GFN1-xTB (tight binding) gives Zr₂Se in #63 a density of states within about 0.4 eV of the Fermi level of 2.950 states/eV per atom.
DFT (PBEsol) predicts that Sn₄AsTe₂S in #10 has a density of states within about 0.4 eV of the Fermi level of 0.383 states/eV per atom.
r²SCAN-L predicts that a neutral native Sc interstitial (Scᵢ) in MgSc₂Br₆ in #12 (27-atom host supercell) has a density of states within about 0.4 eV of the Fermi level of 0.483 states/eV per atom.
r²SCAN+rVV10 gives P replacing Te (P_Te) (site 3 of 4) in WMo₂VTe₈ in #25 (1 of 16 replaced) a density of states within about 0.4 eV of the Fermi level of 0.320 states/eV per atom, a spin polarisation near the Fermi level of -2.45 %, a net spin moment of the cell of 1.025 μB and a largest spin moment on one atom of 0.954 μB.
HSE06 hybrid DFT predicts that a neutral Ag antisite on the Au site (AgAu) (next to 8 Ag and 4 Au) in Au₃Ag₂ in #83 (30-atom host supercell) has a density of states within about 0.4 eV of the Fermi level of 0.221 states/eV per atom.
r²SCAN+SOC gives dihafnium sulfide (Hf₂S) in #194 a density of states within about 0.4 eV of the Fermi level of 0.457 states/eV per atom.
r²SCAN+rVV10 predicts that a neutral Co vacancy defect (VCo) in Fe₃Co in #139 (32-atom host supercell) has a density of states within about 0.4 eV of the Fermi level of 0.528 states/eV per atom, a spin polarisation near the Fermi level of -49.73 %, a net spin moment of the cell of 76.63 μB and a largest spin moment on one atom of 2.932 μB.
r²SCAN+rVV10 gives I substituting for Te (site 4 of 5) in HfSeTe in Cm (1 in 10) a density of states within about 0.4 eV of the Fermi level of 0.249 states/eV per atom.
r2SCAN meta-GGA predicts that Sn replacing Sb (SnSb) in CuSbSe in #198 (1 of 8 replaced) has a density of states within about 0.4 eV of the Fermi level of 0.403 states/eV per atom.
DFT (PBEsol) gives ScNiZn₃ in #221 a density of states within about 0.4 eV of the Fermi level of 0.556 states/eV per atom.
optPBE-vdW predicts that Pd replacing Co (PdCo) (site 3 of 3) in TaCo₃ in #139 (1 of 24 replaced) (remark: doubtful: the cells may be in different spin or electronic states, so their differences needn't come from the stated change) has a density of states within about 0.4 eV of the Fermi level of 1.177 states/eV per atom and a net spin moment of the cell of 11.4 μB.
HSE06 hybrid DFT predicts that a neutral Zn antisite on the Mg site (ZnMg) in MgLaCuZn in #216 (32-atom host supercell) has a density of states within about 0.4 eV of the Fermi level of 0.451 states/eV per atom.
DFT (PBEsol) predicts that Ru replacing Rh (RuRh) in RhCo₄ in #187 (16.7% Ru substitution) has a density of states within about 0.4 eV of the Fermi level of 1.140 states/eV per atom, a spin polarisation near the Fermi level of -23.66 %, a net spin moment of the cell of 39.91 μB and a largest spin moment on one atom of 1.733 μB.
DFT-LDA predicts that Sc₄Sb₂AsTe in #10 has a density of states within about 0.4 eV of the Fermi level of 0.371 states/eV per atom.
DFT (PBEsol) gives Ge replacing Si (GeSi) (13-fold site) in Zr₅Si₄ in #193 (1 of 16 replaced) a density of states within about 0.4 eV of the Fermi level of 0.518 states/eV per atom.
DFT (PBEsol) predicts that Nb₁₀Sn₇ in #162 has a density of states within about 0.4 eV of the Fermi level of 0.654 states/eV per atom.